Simulation summary

According to HSE06 hybrid DFT, the Mn_In defect in cubic In2O3 (charge 0, spin 2, on the In site with 6 O at a mean 2.19 Å, about C2 symmetry, nucleus: In with 6 O at 2.14 to 2.25 Å, 3.39 Å from the atom with the most spin, mean of 2 alike) has a NQCC of ¹¹⁵In of -132 MHz, a η_EFG of 0.68, a spin-up minus spin-down electron count in the atom's Voronoi cell of 0.002 electrons, a s-projected spin magnetization within the atom's PAW sphere of 0.001 electrons and a p contribution to the site's PAW-sphere spin magnetisation of 0.001 electrons.